Computed values

Au2 In1 Ni2 (space group P3m1, No. 156) by PBEsol → DOS within ~0.2 eV of EF 0.987 states/eV per atom, near-EF spin polarization -46.67 %, max. atomic spin moment ms 0.605 Bohr magnetons